Calculated properties

Within DFT-r2SCAN, VRu (P2/m) is found to have a mean Bader charge (V) of 1.09 e and a mean Bader charge (Ru) of -1.09 e.
ScZr3Sn2C2 (P3m1) was studied in DFT-r2SCAN, where its mean Bader charge (Sc) equals 1.60 e, its mean Bader charge (Zr) equals 1.62 e, its mean Bader charge (Sn) equals -1.01 e and its mean Bader charge (C) equals -2.23 e.
tetragonal Cu2 Hf1 Si4 Ta1 (No. 99) was studied in DFT-r2SCAN, where its mean Bader charge (Hf) equals 1.48 e, its mean Bader charge (Ta) equals 1.09 e, its mean Bader charge (Cu) equals -0.23 e and its mean Bader charge (Si) equals -0.53 e.
Within DFT-r2SCAN, orthorhombic Ca3 Sn13 (No. 38) is found to have a mean Bader charge (Ca) of 1.35 e and a mean Bader charge (Sn) of -0.31 e.
trigonal Cs1 H8 K3 Zn2 (No. 164) was studied in DFT-r2SCAN, where its mean Bader charge (Cs) equals 0.81 e, its mean Bader charge (K) equals 0.83 e, its mean Bader charge (Zn) equals 0.57 e and its mean Bader charge (H) equals -0.55 e.
Within DFT-r2SCAN, NbVRu2Sb2 (Pm) is found to have a mean Bader charge (Nb) of 1.25 e, a mean Bader charge (V) of 1.12 e, a mean Bader charge (Ru) of -1.10 e and a mean Bader charge (Sb) of -0.09 e.
orthorhombic B2 V1 W1 (No. 38) was studied in DFT-r2SCAN, where its mean Bader charge (V) equals 1.17 e, its mean Bader charge (W) equals 0.67 e and its mean Bader charge (B) equals -0.92 e.
hexagonal As1 La1 Ni1 (No. 187) was studied in DFT-r2SCAN, where its mean Bader charge (La) equals 1.55 e, its mean Bader charge (Ni) equals -0.39 e and its mean Bader charge (As) equals -1.16 e.
Within r²SCAN+rVV10, tetragonal B1 Ca1 Rh1 (No. 129) is found to have a mean Bader charge (Ca) of 1.11 e, a mean Bader charge (Rh) of -0.57 e and a mean Bader charge (B) of -0.54 e.
Within r²SCAN+rVV10, C6H4IN3 (P21/c) is found to have a mean Bader charge (C) of 0.18 e, a mean Bader charge (H) of 0.10 e, a mean Bader charge (N) of -0.58 e and a mean Bader charge (I) of 0.29 e.
tetragonal Am1 Sb1 Sc1 (No. 129) was studied in r²SCAN+rVV10, where its mean Bader charge (Am) equals 0.91 e, its mean Bader charge (Sc) equals 1.12 e and its mean Bader charge (Sb) equals -2.03 e.
cubic Mo1 Nb1 W2 (No. 225) was studied in DFT-r2SCAN, where its mean Bader charge (Nb) equals 0.72 e, its mean Bader charge (W) equals -0.37 e and its mean Bader charge (Mo) equals 0.02 e.
Within r²SCAN+U, PbZnNiO4 (Imma) is found to have a mean Bader charge (Pb) of 2.09 e, a mean Bader charge (Zn) of 1.33 e, a mean Bader charge (Ni) of 1.32 e and a mean Bader charge (O) of -1.18 e.
Within DFT-r2SCAN, orthorhombic Ag1 Ge1 S2 (No. 31) is found to have a mean Bader charge (Ag) of 0.45 e, a mean Bader charge (Ge) of 1.08 e and a mean Bader charge (S) of -0.76 e.
trigonal Cr1 F6 Hg1 Mo1 (No. 163) was studied in r²SCAN+U, where its mean Bader charge (Hg) equals 0.05 e, its mean Bader charge (Cr) equals 2.04 e, its mean Bader charge (Mo) equals 2.18 e and its mean Bader charge (F) equals -0.71 e.
monoclinic O13 Ta6 (No. 12) was studied in DFT-r2SCAN, where its mean Bader charge (Ta) equals 2.73 e and its mean Bader charge (O) equals -1.26 e.
Within DFT-r2SCAN, orthorhombic C2 Nb2 Zr1 (No. 71) is found to have a mean Bader charge (Zr) of 1.65 e, a mean Bader charge (Nb) of 1.21 e and a mean Bader charge (C) of -2.03 e.
rhombohedral La1 Pt3 (No. 166) was studied in DFT-r2SCAN, where its mean Bader charge (La) equals 1.64 e and its mean Bader charge (Pt) equals -0.55 e.
rhombohedral Ca3 O18 Rh2 Se6 (No. 167) was studied in DFT-r2SCAN, where its mean Bader charge (Ca) equals 1.68 e, its mean Bader charge (Rh) equals 1.46 e, its mean Bader charge (Se) equals 2.02 e and its mean Bader charge (O) equals -1.12 e.
tetragonal Mg1 Pd3 Sr2 Zn4 (No. 115) was studied in DFT-r2SCAN, where its mean Bader charge (Sr) equals 1.38 e, its mean Bader charge (Mg) equals 1.41 e, its mean Bader charge (Pd) equals -1.09 e and its mean Bader charge (Zn) equals -0.22 e.
triclinic K1 P2 S6 Y1 (No. 2) was studied in DFT-r2SCAN, where its mean Bader charge (K) equals 0.84 e, its mean Bader charge (Y) equals 2.06 e, its mean Bader charge (P) equals 1.37 e and its mean Bader charge (S) equals -0.94 e.
Mn6NiRh5 (Immm) was studied in DFT-r2SCAN, where its mean Bader charge (Mn) equals 0.78 e, its mean Bader charge (Ni) equals -0.38 e and its mean Bader charge (Rh) equals -0.86 e.
Within DFT-r2SCAN, tetragonal Ru5 Ti1 V4 (No. 123) is found to have a mean Bader charge (Ti) of 1.44 e, a mean Bader charge (V) of 1.11 e and a mean Bader charge (Ru) of -1.18 e.
Within r²SCAN+rVV10, SrC (C2/m) is found to have a mean Bader charge (Sr) of 1.00 e and a mean Bader charge (C) of -0.98 e.